Simulation summary

bare, unpassivated (111) Cu<sub>2</sub>O, C atom (bonded to H and 2 C; one of 3 alike) of intact adsorbed pyridine, coverage = 0.81/nm2 by r2SCAN on r2SCAN+rVV10 geometries (remark: another termination may be more stable; the surface is metastable, as it has a lower form; includes a rearrangement of the slab; less sure, as electrons probably drifted into a level that the hole pulls down) -> q<sub>Bader</sub>(C) with the core hole (hole charge included) -1.24 e, adsorbate's uptake of Bader electrons in response to core ionisation (overstates the charge transfer) 0.29
aqueous Hf(OH)<sub>3</sub>-OHf(OH)<sub>3</sub> + HF<sub>2</sub>⁻ reaction (Hf–O cleavage, HfO<sub>2</sub> cluster model), microsolvated by 3 extra waters, 1 mol/L etchant, metal binds the entering ligand first by ωB97M-V/C-PCM//B3LYP-D4 (remark: this method missed its lab check; the metal has fewer neighbors than in many solids, so may react far more easily than its film; the metal may hold too few waters; ωB97M-V's barriers on metals are below measured ones; forms with a further bridge, which can be much lower, were left out) -> activation free energy at 25 °C (largest rise from the reactants or any earlier minimum) 68.3 kJ mol⁻¹, log10 of the Eyring rate constant per bond (s⁻¹) at 25 °C and 1 M etchant 0.8
monoclinic HfO<sub>2</sub>, Nb<sub>Hf</sub>–La<sub>Hf</sub> complex, charge +2, spin 1, about C1 symmetry, nucleus: La with 7 O at 2.31 to 2.43 Å, part of the defect, 4.3 Å from the atom with the most spin by PBEsol on HSE06 geometries -> net unpaired spin inside the atomic Voronoi polyhedron 0.032 electrons
the reaction Ir(cod)Cp(g) + 67/2 N2O(g) → Ir(s) + 12 CO2(g) + CO(g) + 67/2 N2(g) + 17/2 H2O(g), cod: 1,5-cyclooctadiene by optB88-vdW//rev-vdW-DF2 (remark: this method missed its lab check, putting depositions too far uphill) -> reaction energy from total electronic energies -81.27 eV, reaction Gibbs energy at 200 °C with all gaseous species at partial pressures of 1 bar -97.85 eV, reaction Gibbs energy at 300 °C with all gaseous species at partial pressures of 1 bar -100.98 eV, reaction Gibbs energy at 400 °C with all gaseous species at partial pressures of 1 bar -104.17 eV
Ge(110), with one H on each top Ge atom, etch step (*Ge)(*GeH)2GeH → the surface without it + GeH2(g) (GeH2 leaving, with its neighbour's H), 1.36 nm² cell by rev-vdW-DF2//r2SCAN+rVV10 (remark: r2SCAN+rVV10 missed its lab check on desorption; for the first to leave a perfect terrace) -> reaction energy for infinitely separated products 3.90 eV
m-ZrO<sub>2</sub>, V<sub>O</sub>–Ti<sub>Zr</sub> complex, charge +1, spin 1/2, on the O site with 3 Zr at a mean 2.09 Å, about C1 symmetry, nucleus: O with 2 Zr at 2.00 to 2.12 Å and 1 Ti at 2.11 Å, 2.11 Å from the atom with the most spin by HSE06 -> ¹⁷O principal hyperfine coupling constant (smallest in magnitude) -0.67 MHz, principal component of A(¹⁷O) with the second-largest magnitude 4.43 MHz, ¹⁷O HFC principal value A<sub>ii</sub> (greatest in magnitude) 6.96 MHz, core-polarization contribution to the ¹⁷O isotropic hyperfine coupling constant -0.79 MHz
Si diffusion along the Σ17 (530)[001] symmetric tilt grain boundary in bcc W by RPBE (remark: the same calculation in r2SCAN missed its lab check) -> Q = E<sub>f</sub> + E<sub>m</sub> along [001] (E<sub>f</sub> = 0 if no defect must form) 1.95 eV, Q = E<sub>f</sub> + E<sub>m</sub> along [3-50] (E<sub>f</sub> = 0 if no defect must form) 2.99 eV
Al2O3 on In0.5Ga0.5As(110), Al atom (bonded to 4 O at 1.79 to 1.89 Å and 1 F at 1.83 Å; bonded to the added F; 1.4 Å into the amorphous Al2O3 from the interface) at a Ga dangling bond (backed by three As) with added F (charge 0; 0.6 Å into the In0.5Ga0.5As from the interface) in a stack by PBEsol ΔSCF on HSE06 geometries (remark: atoms' shifts narrowly missed their lab check; one small model of the interface; the alloy is an ordered stand-in; the frozen core made Al's shifts 12% off in test molecules) -> Al 2p core-level shift relative to the same atom in the defect-free structure -0.05 eV, ΔE<sub>B</sub>^initial(Al 2p) vs. the same atom without the defect -0.15 eV, core-hole screening contribution to the Al 2p shift with respect to the same atom in the absence of the defect 0.10 eV
3C-SiC, Cl<sub>C</sub>, spin magnetic moments of 1 and 0 μB in charge states +2 and +1, respectively by HSE06 (remark: such values missed their lab check) -> reorganization energy in charge state +2, from the optimized geometry of charge state +1 0.12 eV, S<sub>HR</sub> in charge state +2, from the geometry of charge state +1 1.3, ħω_eff, charge state q = +2, along the +2/+1 configuration coordinate 69 meV, reorganization energy in charge state +1, from the optimized geometry of charge state +2 0.12 eV, S<sub>HR</sub> in charge state +1, from the geometry of charge state +2 1.2, ħω_eff, charge state q = +1, along the +2/+1 configuration coordinate 67 meV
H-covered AlN(0001) surface with (2×2) periodicity and N adatoms, reaction Ga(C2H5)3(g) + H* → Ga(C2H5)2* + C2H6(g) (exchange with a surface group; the molecule's C atom bonds to the surface group's H atom, and the rest of the molecule stays on the surface) at a surface N adatom, surface supercell of 1.00 nm² by r2SCAN+rVV10 (remark: not checked against measurements; a higher saddle may lie on the way; a lower path may exist; the saddle covers only a later part of the step) -> activation energy relative to the initial point of the path 1.40 eV, ΔE‡ measured from the infinitely separated reactants -0.91 eV
substitutional Be on the Ti site in amorphous Ru<sub>50</sub>Ti<sub>50</sub>, averaged over sites by r2SCAN (remark: not checked against measurements; a learned potential made the glass; only 1 site gave a value; sites were chosen for an easy hop of the host's atom) -> E<sub>bind</sub> to an adjacent Ti vacancy (> 0 for attraction) 0.24 eV, hopping barrier to a neighbouring vacant Ti site 0.96 eV
hydroxylated α-cristobalite SiO<sub>2</sub>(101) with 4.9 single silanols per nm², reaction O-SiMe3* + Zr(NMe2)4 → O-Zr(NMe2)3* + SiMe3(NMe2) (inhibitor's displacement; following O-H* + SiMe3(NMe2) → O-SiMe3* + HNMe2; the grafted Si is bonded to one O of the surface), surface supercell of 1.63 nm² by RPBE//r2SCAN+rVV10 (remark: not checked against measurements) -> E<sub>ads</sub> before reaction (negative = bound) 0.51 eV, energy of reaction from isolated reactants to isolated products, at the best site identified -0.11 eV
Hf(NH<sub>2</sub>)I<sub>3</sub>(ads) → HfI<sub>3</sub>(ads) + NH<sub>2</sub>(ads) on mixed-terminated (Hf/N) HfN(100) by RPBE//rev-vdW-DF2 (remark: this method puts whole depositions too far uphill) -> surface reaction energy ΔE, each adsorbate in its own cell 1.19 eV
gas-phase ligand exchange Ni(dmap)2 + SiH(CH3)3 → NiH(dmap) + Si(CH3)3(OCH(CH2N(CH3)2)(CH3)), dmap: 1-dimethylamino-2-propoxide by r2SCAN-D4//ωB97X-D3(BJ) (remark: not checked against measurements; the saddle lies below the separated products) -> ΔH‡(298 K) relative to separated reactants on the triplet surface 51.3 kJ mol⁻¹
amorphous In-Ga-Zn oxide (In:Ga:Zn = 2:1:2), O atom (bonded to 3 In and 1 Ga; 3.29 Å from the defect) at an O vacancy (charge 0; the missing O was bonded to 2 In and 1 Ga; nearest metals In at 1.5 Å, In at 2.0 Å, Ga at 2.1 Å, Ga at 3.2 Å and Zn at 3.4 Å) by r2SCAN (remark: not checked against measurements; a learned potential made the glass; with the core hole its sign may differ) -> initial-state ΔBE(O 1s) vs. the O mean in the defect-free film -0.45 eV, defect-induced initial-state shift in the O 1s binding energy of the same atom -0.33 eV
reaction H<sub>2</sub>O + Cd(OH)(SeH)(H<sub>2</sub>O)<sub>2</sub> → Cd(OH)<sub>2</sub>(H<sub>2</sub>O)<sub>2</sub> + SeH<sub>2</sub> in aqueous solution, undissociated species, c = 1 mol/L, pure H2O as implicit solvent only by ωB97M-V/SMD//B3LYP-D4 (remark: checked against only a few measurements) -> Gibbs free energy of reaction at 25 °C 86.1 kJ mol⁻¹, electronic reaction energy 111.5 kJ mol⁻¹
Th diffusion along the coherent interface of Ir(111) with Ru(0001), matched at 1:1 surface cells, rotated by 0°, Ru strained by 0.5% and 0.5% by PBEsol (remark: the same calculation in r2SCAN missed its lab check; an idealized interface) -> Q = E<sub>f</sub> + E<sub>m</sub> along [-101] (E<sub>f</sub> = 0 if no defect must form) 3.45 eV, Q = E<sub>f</sub> + E<sub>m</sub> along [1-21] (E<sub>f</sub> = 0 if no defect must form) 3.45 eV, change in diffusion activation energy from bulk to boundary (direction of lowest activation energy) 0.07 eV, Q<sub>gb</sub> − Q<sub>v</sub> + E<sub>seg</sub> (minimum over directions, E<sub>seg</sub> < 0 for segregation) 0.04 eV
InAlP<sub>2</sub> (P-4m2) at a substitutional Be doping level of 1.4×10²¹/cm³ (12.5% of In positions), periodically doped ordered alloy, neutral impurities, r2SCAN cell parameters from before doping, excluding SOC by TASK on r2SCAN geometries (remark: the same calculation in HSE06 missed its lab check) -> hole optical effective mass (undoped host, same hole concentration, jellium background) 0.684 mₑ, bare plasma energy of the undoped host with the same number of holes in jellium 1.66 eV
amorphous ternary oxide containing gallium and zinc in a mole ratio of 1 to 1, O atom (neighbours Ga at 1.79 Å (which has 4 O), Ga at 1.81 Å (5 O), Zn at 2.03 Å (4 O)), defect-free quenched configuration #3, spectral broadening 1 eV, measured ZnO peak used as the energy calibration standard by r2SCAN with half a core hole (remark: not checked against measurements; a learned potential made the glass) -> O K-edge absorption intensity at the top of peak 1 of 2 (as a cross section) 1.18 Mb, oxygen K-edge photoabsorption cross section at peak 2 of 2 0.78 Mb
PdSi [Pnma, orthorhombic], freestanding [010]-oriented nanowire, 1.36 nm in diameter,, 34 atoms/cell, cell formula Pd<sub>17</sub>Si<sub>17</sub>, 300 K, I ∥ wire axis by PBEsol + non-self-consistent spin-orbit coupling on rescaled r2SCAN geometries (remark: not checked against measurements) -> ballistic conductance for a Fermi level shift of -0.2 eV 7.97 G₀, ballistic conductance for a Fermi level shift of -0.1 eV 7.89 G₀, ballistic conductance for a Fermi level shift of +0.1 eV 6.73 G₀, ballistic conductance for a Fermi level shift of +0.2 eV 7.22 G₀
amorphous ternary oxide containing gallium and zinc in a mole ratio of 1 to 2, O atom (of a hydroxyl; neighbours Zn at 1.94 Å (which has 4 O), Zn at 2.05 Å (4 O), Zn at 2.25 Å (3 O); H at 0.969 Å; 0.97 Å from the defect) at interstitial H (charge -1; as a hydroxyl; nearest metals Zn at 2.3 Å, Zn at 2.4 Å, Zn at 2.4 Å, Zn at 2.7 Å and Ga at 2.9 Å) by r2SCAN (remark: such values missed their lab check; a learned potential made the glass; it may ionize in a larger cell; metals trap two of the electrons, and in HSE06 such forms are almost never as stable as charge +1; includes a lasting rearrangement of the glass) -> ¹⁷O quadrupole coupling constant (C_Q) -5.83 MHz, quadrupolar asymmetry 0.69
a-In–Ga–Zn–O with cation ratio In:Ga:Zn = 1:1:4, O atom (bonded to 1 In and 3 Zn at 2.00 to 2.12 Å), pristine, quenched model 5 by r2SCAN with semicore states (remark: such values missed their lab check; a learned potential made the glass) -> ¹⁷O quadrupole coupling constant (C_Q) 3.73 MHz
BN [F-43m], Mg on B's site next to interstitial H, charge +1, spin 1/2, about Cs symmetry, nucleus: N with 3 B at 1.50 to 1.52 Å and 1 Mg at 1.83 Å, 2.99 Å from the atom with the most spin, mean of 2 alike by PBEsol on HSE06 geometries (remark: probably depends on the cell's size) -> ¹⁴N isotropic hyperfine coupling constant 0.77 MHz, ¹⁴N dipolar HFCC A<sub>dip</sub> (A∥ = A<sub>iso</sub> + 2A_dip) 2.63 MHz, C<sub>Q</sub>(¹⁴N) -2.80 MHz, net unpaired spin inside the atomic Voronoi polyhedron 0.045 electrons
SiH<sub>2</sub>I on the Ni/Si-terminated (111) surface of NiSi at an initial I coverage of 5.2 atoms nm⁻², A = 1.16 nm² by rev-vdW-DF2 (remark: an adsorbed state may be short-lived) -> nearest-neighbor distance from adsorbate Si to surface Si 2.39 Å, intramolecular Si–H bond length of the adsorbed species 1.49 Å, intramolecular Si–I bond length of the adsorbed species 2.49 Å